Computed values

We ran HSE06@PBE on AlB₅N₆ (P3m1) and found that its calculated smallest direct gap is 6.184 eV.
We ran LAK on CdGe₂HfO₅ (P3m1) and found that its calculated smallest direct gap is 0.487 eV.